DFT results

With HSE06, we obtain for rhombohedral ordered Mg0.25Cd0.25Zn0.5S (R3m) (-1.2% uniaxial strain along [11-20]) a computed band-gap energy of 2.76 eV.
Calculations on fluorite-type PtSn2 (+2.4% biaxial strain in the (110) plane, other dimensions held) with HSE06 yield a computed band-gap energy of 0.00 eV.
With WC, we obtain for orthorhombic ClF3Li2Pd (Amm2) a computed band-gap energy of 0.00 eV.
Calculations on tetragonal ordered CsLiTe0.75S0.25 (I4mm) with HSE06 yield a computed band-gap energy of 3.05 eV.
When unstrained Li (bcc, Im-3m) is measured, the band gap is 0 eV (a metal, no gap). Calculations on bcc metallic lithium (+2.4% uniaxial strain along [001]) with HISS yield a computed band-gap energy of 0.00 eV.
With HSE06, we obtain for orthorhombic GaLiO6Si2 (C222) (on the lattice of LiAlSi2O6) a computed band-gap energy of 6.51 eV.
With HSE06, we obtain for trigonal C5Si4Zr (P3m1) (on the lattice of TiSi4C5) a computed band-gap energy of 1.71 eV.
With MS1, we obtain for tetragonal Ag2GeHgTe4 (I-4) a computed band-gap energy of 0.00 eV.
Calculations on HfAlB4 (P6/mmm) (1 + 1 superlattice) with PBEsol yield a computed band-gap energy of 0.00 eV.
Calculations on monoclinic BrCl (P21/c) with B1WC yield a computed band-gap energy of 2.63 eV.
With HSE12s, we obtain for D019 MoCo3 (P63/mmc) a computed band-gap energy of 0.00 eV.
Calculations on tetragonal BrFNa2 (P4/mmm) with HSE06 yield a computed band-gap energy of 6.09 eV.